{"compound": "cubic CaMgZnAl", "space_group": "F4̄3m", "system": "at p = 6 GPa", "method": "HSE06", "volume [Å³/atom]": 19.3}
{"compound": "orthorhombic PbSiGe₂", "space_group": "Pmm2", "method": "PET-OMat-S (machine-learned potential)", "volume [Å³/atom]": 27.3}
{"compound": "L10 PtPd", "method": "PBEsol", "volume [Å³/atom]": 14.7}
{"compound": "RhPdCuAl", "space_group": "F-43m", "system": "at 3 GPa", "method": "HSE06", "density of states within about 0.2 eV of the Fermi level [states/eV per atom]": 0.161, "mean Fermi velocity [10⁵ m/s]": 10.09}
{"compound": "rhombohedral BaPdCdGa", "space_group": "R3m", "system": "-2% uniaxial strain parallel to [0001]", "method": "r2SCAN", "density of states within about 0.2 eV of the Fermi level [states/eV per atom]": 0.579, "mean Fermi velocity [10⁵ m/s]": 4.958, "energy relative to the unstrained cell [meV/atom]": 1.516, "uniaxial stress, positive in tension [GPa]": -0.861}
{"compound": "tetragonal BeZnSi₂Sb₄", "space_group": "I4̄", "method": "PBEsol", "remark": "without LO-TO splitting", "top optical phonon [cm-1]": 477}
{"compound": "monoclinic AgTl₂TaO₄", "space_group": "Cm", "method": "N12", "calculated band gap [eV]": 2.53}
{"compound": "Y2ScAg", "space_group": "P4mm", "system": "on the lattice of Y2ScZn", "method": "r2SCAN", "mean distance to the nearest neighbour [Å]": 3.098, "mean distance from the Ag site to its 12 nearest neighbours [Å]": 3.176}
{"compound": "CdCu2SnTe3Se", "space_group": "Cm", "method": "HSE06", "energy of formation [eV/atom]": -0.38}
{"compound": "HfZrAg2", "space_group": "P4mm", "method": "PBEsol", "elastic Debye temperature [K]": 287.4}
{"compound": "rhombohedral Ca₂Rh₃As", "space_group": "R3̄m", "system": "under biaxial strain of +0.5% in the (0001) plane", "method": "TPSS", "density of states within about 0.2 eV of the Fermi level [states/eV per atom]": 0.529}
{"compound": "Rb2NaLi3H6", "space_group": "C2", "method": "r2SCAN", "energy of formation [eV/atom]": -0.33}